DFT results

Fe5SiB2(001) surface in I4/mcm, #140 was studied in RPBE, where its adsorption energy of O by RPBE equals -0.013 eV. BaRh2Si9 in C2/c, #15 was studied in HSEsol, where its volume equals 16.8 Å³/atom. Within r2SCAN+rVV10, Ag3Al5 in Cm, #8 is found to have a bulk modulus of 105 GPa. Y3CuGe3(001) surface in Imm2, #44 was studied in r²SCAN, where its surface energy equals 0.93 J/m2.